Formula, Case, Method, Remark, Result
interstitial H in non-crystalline In-Ga oxide of metal ratio In:Ga = 3:1, "180-atom sample no. 8, Fermi level at the conduction band minimum, against ½H2", HSE06 (relaxed in HSE06), "a learned potential made the glass; the activation energy is too high, to judge by measurements", "E_f + Em (lowest formation energy, long-range migration barrier), q = +1 -0.07 eV"
interstitial H in non-crystalline In-Ga oxide of metal ratio In:Ga = 1:2, "mean over samples, Fermi level at the conduction band minimum, against ½H2", HISS, "a learned potential made the glass; the activation energy is too high, to judge by measurements", "E_f + Em (lowest formation energy, long-range migration barrier), q = +1 0.94 eV"
"O-site vacancy in amorphous quaternary In–Ga–Zn–O, In:Ga:Zn = 4:1:1", "174-atom sample no. 7, Fermi level at the conduction band minimum, against ½O2", DD-PBE0, a learned potential made the glass; not checked against measurements, "E_f + Em (lowest formation energy, long-range migration barrier), q = +2 3.74 eV"
O-vacancy defect in low-density a-InGaZnO4 (5.53 g cm⁻³), "168-atom sample no. 6, Fermi level at the conduction band minimum, against ½O2", HSE06 (relaxed in HSE06), a learned potential made the glass; not checked against measurements, "E_f + Em (lowest formation energy, long-range migration barrier), q = +2 3.79 eV"
"O-site vacancy in amorphous quaternary In–Ga–Zn–O, In:Ga:Zn = 2:1:3", "162-atom sample no. 4, Fermi level at the conduction band minimum, against ½O2", HSE06 (relaxed in HSE06), a learned potential made the glass; not checked against measurements; corrected for the glass's own relaxation, "E_f + Em (lowest formation energy, long-range migration barrier), q = +2 3.11 eV"
"O-site vacancy in amorphous quaternary In–Ga–Zn–O, In:Ga:Zn = 1:3:2", "168-atom sample no. 8, Fermi level at the conduction band minimum, against ½O2", HISS, a learned potential made the glass; not checked against measurements, "E_f + Em (lowest formation energy, long-range migration barrier), q = +2 5.45 eV"
interstitial H in amorphous In-Ga-Zn oxide (In:Ga:Zn = 1:1:2), "mean over samples, Fermi level at the conduction band minimum, against ½H2", DFT (r2SCAN), "a learned potential made the glass; the activation energy is too high, to judge by measurements", "E_f + Em (lowest formation energy, long-range migration barrier), q = +1 0.04 eV"
an O vacancy in amorphous In-Ga-Zn oxide (In:Ga:Zn = 1:4:1), "174-atom sample no. 5, Fermi level at the conduction band minimum, against ½O2", HISS, a learned potential made the glass; not checked against measurements; the highest saddle's energy is only estimated, "E_f + Em (lowest formation energy, long-range migration barrier), q = +2 5.19 eV"
an O vacancy in amorphous In-Zn oxide (In:Zn = 1:2), "156-atom sample no. 5, Fermi level at the conduction band minimum, against ½O2", DFT (r2SCAN), a learned potential made the glass; not checked against measurements, "E_f + Em (lowest formation energy, long-range migration barrier), q = +2 2.77 eV"
interstitial H in amorphous Ga-Zn oxide (Ga:Zn = 1:5), "150-atom sample no. 5, Fermi level at the conduction band minimum, against ½H2", HSE06 (relaxed in HSE06), "a learned potential made the glass; the activation energy is too high, to judge by measurements", "E_f + Em (lowest formation energy, long-range migration barrier), q = +1 0.55 eV"
interstitial H in non-crystalline In-Ga oxide of metal ratio In:Ga = 1:5, "180-atom sample no. 7, Fermi level at the conduction band minimum, against ½H2", hybrid DFT (HSE06), "a learned potential made the glass; the activation energy is too high, to judge by measurements", "E_f + Em (lowest formation energy, long-range migration barrier), q = +1 0.82 eV"
hydrogen interstitial defect in amorphous In-Ga-Zn oxide of metal composition In:Ga:Zn = 3:1:1, "168-atom sample no. 6, Fermi level at the conduction band minimum, against ½H2", HSE06 (relaxed in HSE06), "a learned potential made the glass; the activation energy is too high, to judge by measurements", "E_f + Em (lowest formation energy, long-range migration barrier), q = +1 0.22 eV"
V_O in amorphous Ga-Zn-O (Ga:Zn = 2:1 at. ratio), "168-atom sample no. 7, Fermi level at the conduction band minimum, against ½O2", hybrid DFT (HSE06), a learned potential made the glass; not checked against measurements; corrected for the glass's own relaxation, "E_f + Em (lowest formation energy, long-range migration barrier), q = +2 4.72 eV"
H_i in a-Ga2O3, "mean over samples, Fermi level at the conduction band minimum, against ½H2", DFT (r2SCAN), "a learned potential made the glass; the activation energy is too high, to judge by measurements", "E_f + Em (lowest formation energy, long-range migration barrier), q = +1 0.94 eV"
an O vacancy in amorphous In-Ga-Zn oxide (In:Ga:Zn = 5:1:3), "168-atom sample no. 1, Fermi level at the conduction band minimum, against ½O2", HISS, a learned potential made the glass; not checked against measurements; a lower path may be missing, "E_f + Em (lowest formation energy, long-range migration barrier), q = +2 3.64 eV"
interstitial H in amorphous Ga-Zn oxide (Ga:Zn = 5:1), "mean over samples, Fermi level at the conduction band minimum, against ½H2", DD-PBE0, "a learned potential made the glass; the activation energy is too high, to judge by measurements", "E_f + Em (lowest formation energy, long-range migration barrier), q = +1 1.61 eV"
V_O in amorphous In-Zn-O (In:Zn = 1:5 at. ratio), "150-atom sample no. 6, Fermi level at the conduction band minimum, against ½O2", hybrid DFT (HSE06), a learned potential made the glass; not checked against measurements, "E_f + Em (lowest formation energy, long-range migration barrier), q = +2 3.08 eV"
hydrogen interstitial defect in amorphous In-Ga-Zn oxide of metal composition In:Ga:Zn = 2:1:2, "161-atom sample no. 5, Fermi level at the conduction band minimum, against ½H2", hybrid DFT (HSE06), "a learned potential made the glass; the activation energy is too high, to judge by measurements", "E_f + Em (lowest formation energy, long-range migration barrier), q = +1 0.11 eV"
interstitial H in amorphous In-Ga-Zn oxide (In:Ga:Zn = 1:2:1), "171-atom sample no. 4, Fermi level at the conduction band minimum, against ½H2", hybrid DFT (HSE06), "a learned potential made the glass; the activation energy is too high, to judge by measurements", "E_f + Em (lowest formation energy, long-range migration barrier), q = +1 0.38 eV"
"O-site vacancy in amorphous quaternary In–Ga–Zn–O, In:Ga:Zn = 10:1:1", "mean over samples, Fermi level at the conduction band minimum, against ½O2", DFT (r2SCAN), a learned potential made the glass; not checked against measurements, "E_f + Em (lowest formation energy, long-range migration barrier), q = +2 2.30 eV"
interstitial H in amorphous In-Ga oxide (In:Ga = 2:1), "180-atom sample no. 8, Fermi level at the conduction band minimum, against ½H2", DFT (r2SCAN), "a learned potential made the glass; the activation energy is too high, to judge by measurements", "E_f + Em (lowest formation energy, long-range migration barrier), q = +1 0.01 eV"
an O vacancy in amorphous In-Zn oxide (In:Zn = 1:1), "162-atom sample no. 7, Fermi level at the conduction band minimum, against ½O2", HSE06 (relaxed in HSE06), a learned potential made the glass; not checked against measurements; corrected for the glass's own relaxation, "E_f + Em (lowest formation energy, long-range migration barrier), q = +2 2.81 eV"
V_O in amorphous In-Ga-O (In:Ga = 1:1 at. ratio), "180-atom sample no. 6, Fermi level at the conduction band minimum, against ½O2", DD-PBE0, a learned potential made the glass; not checked against measurements, "E_f + Em (lowest formation energy, long-range migration barrier), q = +2 4.24 eV"
hydrogen interstitial defect in amorphous In-Ga-Zn oxide of metal composition In:Ga:Zn = 2:2:1, "168-atom sample no. 7, Fermi level at the conduction band minimum, against ½H2", DD-PBE0, "a learned potential made the glass; the activation energy is too high, to judge by measurements", "E_f + Em (lowest formation energy, long-range migration barrier), q = +1 0.74 eV"